DFT results

PbCd5Se6 (P3m1), +2.4% biaxial strain in the (0001) plane, other dimensions held
functional: DFT-PBE
mean nearest-neighbor separation: 2.752 Å
shortest bond length from Pb to its first coordination sphere: 2.941 Å
longest Pb–X distance (X = first-shell neighbor): 3.177 Å